WMo3Cu2Al10 [Cmmm], neutral Al vacancy (next to 6 Al, 2 Cu, 3 Mo and 1 W), 32-atom cell | HISS | density of states within about 0.4 eV of the Fermi level 0.285 states/eV per atom
Mg₂InBi intermetallic [Pmmn, orthorhombic], substitutional Cd on the In site, 1 of 8 replaced | GGA-PBEsol | density of states within about 0.4 eV of the Fermi level 0.445 states/eV per atom
Ta₄NbV₃C₈ (tantalum niobium vanadium carbide) [Pmm2, orthorhombic], neutral C vacancy defect (site 3 of 6), 32-atom simulation cell | HSE06 | density of states within about 0.4 eV of the Fermi level 0.314 states/eV per atom
TaNbCo3Al3 [P4mm] | r²SCAN (remark: doubtful: a missing or small moment may come from starting with too little spin, or none) | density of states within about 0.4 eV of the Fermi level 0.774 states/eV per atom
TiNb₂Ru₄Al intermetallic [R3̄m, rhombohedral] | GGA-PBEsol | density of states within about 0.4 eV of the Fermi level 0.571 states/eV per atom
Sn₃TaS₄Se₄ [P2/m, monoclinic], neutral Se vacancy defect (next to 1 Sn and 2 Ta), 24-atom simulation cell | r2SCAN+D3(BJ) | density of states within about 0.4 eV of the Fermi level 0.185 states/eV per atom
Fe₂Zr₃Si₄ (iron zirconium silicide) [C2/m, monoclinic] | GGA-PBEsol | density of states within about 0.4 eV of the Fermi level 0.567 states/eV per atom
Au₃Ag₂ intermetallic [P4/m, tetragonal], neutral antisite Ag on the Au sublattice (next to 8 Ag and 4 Au), 30-atom simulation cell | rSCAN | density of states within about 0.4 eV of the Fermi level 0.249 states/eV per atom
Mg2PtGaO6 [R3] | BLYP | density of states within about 0.4 eV of the Fermi level 0.449 states/eV per atom
TiCu₂Al intermetallic [P4mm, tetragonal] | LDA | density of states within about 0.4 eV of the Fermi level 0.464 states/eV per atom
WIrRh₂ intermetallic [Amm2, orthorhombic], neutral antisite Ir on the W sublattice (site 2 of 2), 32-atom simulation cell | vdW-DF-C09 | density of states within about 0.4 eV of the Fermi level 0.825 states/eV per atom
FeCo₂PdNi₄ intermetallic [Pmmm, orthorhombic] | GGA-PBEsol | density of states within about 0.4 eV of the Fermi level 1.142 states/eV per atom | spin polarisation near the Fermi level -61.42 % | largest spin moment on one atom 2.645 μB